## HgSn2SeTe2 (I4/mmm, #139), on the lattice of Pb2HgSeTe2
r²SCAN results
density of states within about 0.2 eV of the Fermi level: 0.136 states/eV per atom

## CuIr7 (Fm-3m), -3% biaxial strain in the (001) plane
HSE06 results
remark: doubtful: the average over energy may be far from the value at the Fermi level itself, and can even change the other way
density of states within about 0.2 eV of the Fermi level: 0.685 states/eV per atom